DFT results

| Crystal | Symmetry | Functional | Thermal pressure at 300 K (a) [MPa/K] | Thermal pressure at 300 K (b) [MPa/K] | Thermal pressure at 300 K (c) [MPa/K] |
|---|---|---|---|---|---|
| 2H-MoSe₂ | P6₃/mmc | r2SCAN+rVV10 | 1.7 | 1.7 | 0.62 |